Calculated properties

When Y5AgSe8 (I-4) (+1.12% shear strain between [001] and [100]) is calculated with DFT-r2SCAN, the median photon energy of the optical transitions is 4.667 eV, the elastic strain energy is 0.247 meV per atom and the shearing stress (τ) is 0.290 GPa.
When Cs<sub>4</sub>BiAsO<sub>5</sub> (Cm) (on the lattice of Cs4BiSbO5) is calculated with DFT-r2SCAN, the median photon energy of the optical transitions is 8.153 eV.
We ran DFT-r2SCAN on Ag4Hf2Se5S (Pm) and found that its median photon energy of the optical transitions is 4.129 eV.
We ran DFT-r2SCAN on YSeH (P-6m2) and found that its median photon energy of the optical transitions is 5.507 eV.